| Crystal | Case | Functional | Remark | Most stable charge state for EF at the valence band maximum of monoclinic ZrO₂ [e] | Lowest-formation-energy charge state for EF at the conduction band edge of m-ZrO₂ [e] |
|---|---|---|---|---|---|
| H interstitial (H_i) near the interface, m-ZrO₂(001) on a-SiO₂ | 0.9 Å into the amorphous SiO2 from interface 1, bonded to 1 O at charge +1, bonded to 1 Si at charge -1 | HSE06 | one site in one model; shallow levels aren't counted; includes a wider rearrangement of the stack; its depth differs with its charge | 1 | -1 |